ordered GaSe0.75S0.25 (P3m1, trigonal), neutral point defect V_Ga (site 4 of 4), 32 atoms per supercell; LDA (remark: doubtful: the moment doesn't fit the electron count, so bands are partly filled on this k-mesh); total magnetic moment per cell 0.545 μ_B; maximum spin magnetic moment on a single atom 0.070 μ_B
titanium(IV) selenide, point defect Sb_Ti in a sheet, in-plane strain εxx = εyy = +3%, 8.33% Sb; PBEsol; density of states within about 0.4 eV of the Fermi energy 0.268 states/eV per atom